1. Mo$_4$Co$_3$AlNb$_8$ (space group No. 221): MACE-MPA-0 (machine-learned potential) polycrystalline longitudinal sound velocity 5.791 km/s, transverse acoustic velocity v$_T$ in polycrystalline form 2.728 km/s, Debye characteristic temperature from elastic data 363.7 K
2. Ni7Mg (space group Fm-3m): MACE-MPA-0 (machine-learned potential) polycrystalline longitudinal sound velocity 5.697 km/s, transverse acoustic velocity v$_T$ in polycrystalline form 3.013 km/s, Debye characteristic temperature from elastic data 445.3 K
3. Cr2Pd3Ir3 (space group Fmmm): PBEsol polycrystalline longitudinal sound velocity 5.546 km/s, transverse acoustic velocity v$_T$ in polycrystalline form 3.119 km/s, Debye characteristic temperature from elastic data 431.8 K
4. Li$_3$Pt$_4$Mn (space group No. 47): PBEsol polycrystalline longitudinal sound velocity 3.864 km/s, transverse acoustic velocity v$_T$ in polycrystalline form 2.029 km/s, Debye characteristic temperature from elastic data 284.8 K